DFT results

BaIrAs2(1 0 0) slab (space group Cmcm, No. 63), 11.5 Å thick by r²SCAN+D3(BJ)-ATM+SOC -> density of states within about 0.2 eV of the Fermi level 0.434 states/eV per atom
Ta2W4Mo(0 1 0) slab (space group Cm, No. 8), 4.5 Å thick by PBEsol -> density of states within about 0.2 eV of the Fermi level 1.078 states/eV per atom
NbW2Ge2Si4(1 1 0) slab (space group I4mm, No. 107), 6.9 Å thick by PBEsol -> density of states within about 0.2 eV of the Fermi level 0.694 states/eV per atom
RhNiCuGa(1 1 0) slab (space group F-43m, No. 216), 6.1 Å thick by PBEsol -> density of states within about 0.2 eV of the Fermi level 0.956 states/eV per atom
NdCoSb2 (space group P4/nmm, No. 129) by vdW-DF2 -> density of states within about 0.2 eV of the Fermi level 1.769 states/eV per atom, largest spin moment on one atom 3.113 μB
ordered Ba0.5Sr0.5ZnSn(11-20) slab (space group P-3m1, No. 164), 6.9 Å thick by PBEsol -> density of states within about 0.2 eV of the Fermi level 0.625 states/eV per atom
La3CoAl3Sn2(10-10) slab (space group P-62m, No. 189), 12.8 Å thick by HSE12s -> density of states within about 0.2 eV of the Fermi level 0.473 states/eV per atom
praseodymium tetraboride(1 0 0) slab (space group P4/mbm, No. 127), 3.6 Å thick by PBEsol -> density of states within about 0.2 eV of the Fermi level 1.597 states/eV per atom, spin polarisation near the Fermi level 76.22 %, largest spin moment on one atom 1.945 μB
LaScP2 (space group R-3m), (11-20) surface, 11.9 Å film by r2SCAN -> density of states within about 0.2 eV of the Fermi level 0.182 states/eV per atom
Ti2ZrMoC4(11-20) slab (space group R3m, No. 160), 7.8 Å thick by r2SCAN -> density of states within about 0.2 eV of the Fermi level 0.339 states/eV per atom
Ti2VC3(1 0 0) slab (space group I4/mmm, No. 139), 9.0 Å thick by HSE06 -> density of states within about 0.2 eV of the Fermi level 0.290 states/eV per atom
La2Co2Ge2N(0 1 0) slab (space group C2/m, No. 12), 7.9 Å thick by HSE06 -> density of states within about 0.2 eV of the Fermi level 0.491 states/eV per atom
FeCoSi (space group Pnma), (010) surface, 7.4 Å film by vdW-DF2 -> density of states within about 0.2 eV of the Fermi level 0.916 states/eV per atom, spin polarisation near the Fermi level -26.79 %, largest spin moment on one atom 2.275 μB
L21 CeCu2In(1 1 0) slab, 7.0 Å thick by PBEsol (remark: doubtful) -> density of states within about 0.2 eV of the Fermi level 2.017 states/eV per atom
MgTi5N6 (space group C2/m), (010) surface, 4.5 Å film by r2SCAN (remark: doubtful) -> density of states within about 0.2 eV of the Fermi level 0.293 states/eV per atom
NiPt(11-20) slab (space group P3m1, No. 156), 4.0 Å thick by r2SCAN -> density of states within about 0.2 eV of the Fermi level 0.817 states/eV per atom, spin polarisation near the Fermi level -58.24 %, largest spin moment on one atom 1.108 μB